Calculated properties

When triclinic Na₂CoU₂(C₂O₄)₆·4H₂O [P1̄, #2] is calculated with r2SCAN+U, the quadrupole coupling size (Co) is 108 MHz and the highest NQR line (Co) is 20.9 MHz.
When orthorhombic LuIrGe [Pnma, #62] is calculated with r2SCAN, the states at the Fermi level per eV per atom of its element (Lu 5d) is 0.31, the states at the Fermi level per eV per atom of its element (Lu 4f) is 0.002, the states at the Fermi level per eV per atom of its element (Ir 5d) is 0.27, the states at the Fermi level per eV per atom of its element (Ge 4s) is 0.022 and the states at the Fermi level per eV per atom of its element (Ge 4p) is 0.17.
We ran r2SCAN on rhombohedral Sc₂Cd₂C [R3̄m, #166] and found that its field gradient Vzz (C) is 0.91 ×10²¹ V/m² and its field gradient's asymmetry (C) is 0.00.
We ran r2SCAN on tetragonal TiPt₁₂Sn₃ [P4/mmm, #123] and found that its electrons per atom (filled shells, Ti 3d) is 2.7, its band centre from the Fermi level (filled shells, Ti 3d) is -3.36 eV, its electrons per atom (filled shells, Pt 5d) is 9.0, its band centre from the Fermi level (filled shells, Pt 5d) is -3.67 eV, its electrons per atom (filled shells, Sn 5s) is 1.4 and its band centre from the Fermi level (filled shells, Sn 5s) is -8.43 eV.